DFT results

Q: What does r²SCAN+rVV10//rev-vdW-DF2 give for CH3CHI on MeCp-covered Ru(0001) (MeCp coverage 1.9 nm⁻²) (1.59 nm² surface supercell) (remark: the same calculation in rev-vdW-DF2 missed its lab check on clean surfaces; an adsorbed state may be short-lived; the clean surface's cell may differ in width)?
A: The change in adsorbate binding energy from the clean surface (positive = weakened, negative = strengthened) is 0.21 eV.

Task: estimate the rev-vdW-DF2 result for COOH adsorbed on a (111) rhodium surface already carrying 1.3 acetylacetonate groups per square nanometer (1.57 nm² cell, acac: acetylacetonate) (remark: this method missed its lab check on clean surfaces; the clean surface's cell may differ in width).
Answer: change in adsorbate binding energy from the clean surface (positive = weakened, negative = strengthened) -0.23 eV